First-principles data

When the band of the Si-O stretch of OH bonded to Si (2 modes per cell) at the reacting site after the step O-HfI3* + NH3 → O-HfI2(NH2)* + HI (earlier: HfI4 binds at O-H and loses I as HI) on α-cristobalite SiO2(101) with 4.9 single silanols per nm² (1.6 nm² cell) is calculated with r2SCAN+rVV10 (remark: the product may have lower forms), the avg. bond length (stretching bonds) is 1.612 angstrom and the Cartesian harmonic force constant k coupling the two atoms along their bond is 29.0 eV/Å².